Computed values

## Si3Ge (space group P-4m2) in which Al replaces 3.12% of the Ge atoms (3.8×10²⁰ cm⁻³), ordered alloy phase, periodic dopants in the neutral charge state, undoped r2SCAN lattice vectors, spin-orbit effects omitted
TASK on r²SCAN geometries results
remark: the same calculation in HSE06 missed its lab check
optical m* for p-type carriers: 0.304 m_0
unscreened plasma frequency: 1.31 eV

## gaseous Ir(EtCp)(CO)2, name: dicarbonyl(ethylcyclopentadienyl)iridium
binary-encounter-Bethe (BEB) theory on Hartree-Fock orbitals with an ωB97M-V threshold results
remark: not checked against measurements; Hartree-Fock's electronic state may differ from DFT's
electron-impact ionisation rate coefficient for Maxwellian electrons at kT = 2 eV: 9.2e-16 m³/s
electron-impact ionisation rate coefficient for Maxwellian electrons at kT = 3 eV: 5.8e-15 m³/s
electron-impact ionisation rate coefficient for Maxwellian electrons at kT = 5 eV: 3.3e-14 m³/s
electron-impact ionisation rate coefficient for Maxwellian electrons at kT = 10 eV: 1.7e-13 m³/s

## the reaction Cu(cod)* → Cu(cyclo[CH2CH2CHCHCH2CHCHCH])* + H* on Al-terminated θ-CuAl2(001), cod: 1,5-cyclooctadiene
rev-vdW-DF2 results
remark: this method puts whole depositions too far uphill
reaction energy at infinite separation of the adsorbed species: 0.14 eV

## In (I4/mmm), averaged over orientations, single crystal with fully diffuse surfaces
r²SCAN + a Boltzmann size-effect model results
remark: not checked against measurements
square-wire resistivity at 295 K and 5 nm linewidth: 24.7 uOhm cm
square-wire resistivity at 295 K and 10 nm linewidth: 17.1 uOhm cm
square-wire resistivity at 295 K and 20 nm linewidth: 13.4 uOhm cm
square-wire resistivity at 295 K and 50 nm linewidth: 11.3 uOhm cm

## gas-phase dissociative ionization e⁻ + MeNHNH2 → CH3NHNH⁺ + H + 2 e⁻, parent molecule: methylhydrazine
CCSD(T)//ωB97X-D3(BJ) results
thermodynamic threshold (T = 0 K): 10.36 eV

## a-Al2O3 (7.2 OH/nm²), F atom (bonded to Si; accepting an H bond from O; one of 2 alike) of intact adsorbed SiF2, 0.90 nm⁻² coverage
PBEsol ΔSCF on r²SCAN+rVV10 geometries results
remark: its lab check passed, but had no case like this; one small patch, and a learned potential made the glass; the surface is metastable, as it has a lower form; a bond of the surface opens
binding energy E_b of the fluorine 1s level with respect to the vacuum level of the surface without adsorbates (calibrated to one measured line): 690.70 eV

## gaseous RhCl3⁻, quartet, anion of: rhodium trichloride
ωB97X-D3(BJ) results
remark: a ground state's spin is unsure
harmonic normal-mode frequency no. 1 of 6 counted from the lowest: 73 cm-1
harmonic normal-mode frequency no. 2 of 6 counted from the lowest: 73 cm-1
harmonic normal-mode frequency no. 3 of 6 counted from the lowest: 82 cm-1
harmonic normal-mode frequency no. 4 of 6 counted from the lowest: 296 cm-1
harmonic normal-mode frequency no. 5 of 6 counted from the lowest: 318 cm-1
harmonic normal-mode frequency no. 6 of 6 counted from the lowest: 318 cm-1

## Ge(100)-(2×1), with one OH and one H on each dimer, and every OH on the same side of the row
HSE06 ΔSCF on r²SCAN+rVV10 geometries results
remark: a 3p hole stands in for the 3d one
binding energy E_b of the 3d5/2 level of interior germanium approximately 6 Å deep (with respect to the vacuum level, aligned to one measured peak): 33.95 eV

## amorphous InGaZnO4, O atom (bonded to 3 In and 1 Zn; 2.86 Å from the defect) at interstitial H (charge -1; as a hydroxyl; nearest metals Zn at 2.4 Å, Ga at 2.4 Å, Zn at 2.7 Å, In at 3.1 Å and In at 3.3 Å)
LAK on r²SCAN geometries results
remark: such values missed their lab check; a learned potential made the glass; metals trap two of the electrons, and in HSE06 such forms are almost never as stable as charge +1; includes a lasting rearrangement of the glass
¹⁷O quadrupolar coupling constant C_Q: -1.84 MHz

## fragmentation of Ta(CH3C(CH2)CH3)F4 into TaF4 and CH3C(CH2)CH3 (all adsorbed) on the aluminum-terminated (110) facet of Al3Ta
rev-vdW-DF2 results
remark: this method missed its lab check; the barrier may be too low, as DFT didn't follow the whole path
E_a from the adsorbed reactant: 0.82 eV

## an isolated pair of neutral Mg and Ca atoms, lowest electronic state found, relative to the separate atoms
scalar-relativistic CCSD(T) results
remark: not checked against measurements
interaction energy at a separation of 2.2 Å: 3.372 eV
interaction energy at a separation of 3.25 Å: 0.144 eV
interaction energy at a separation of 3.5 Å: 0.021 eV

## [VOF2(HF)2(H2O)]+ in water, geometry: distorted octahedral, multiplicity: 1
ωB97M-V/SMD//B3LYP-D4 with no outer waters results
q_IAO(V): 1.61 e
mean partial charge per fluorine ligand in the intrinsic atomic orbital basis: -0.41 e
avg. IAO charge on a bound HF ligand: 0.08 e
IAO atomic charge of the oxido ligand: -0.25 e
intrinsic atomic orbital (IAO) charge of the aqua ligand: 0.30 e
max q_IAO(H): 0.534 e